Computed values

Mg<sub>4</sub>N<sub>12</sub>P<sub>6</sub>Se (I-43m, No. 217) (at 600 K) was studied in DFT-r2SCAN, where its frequency below which heat is carried (50%) equals 69 cm-1 and its frequency below which heat is carried (90%) equals 218 cm-1. Within r2SCAN+U, H<sub>6</sub>LiMn<sub>3</sub>O<sub>24</sub>Se<sub>8</sub> (R-3, No. 148) (at 300 K) is found to have a frequency below which heat is carried (90%) of 174 cm-1.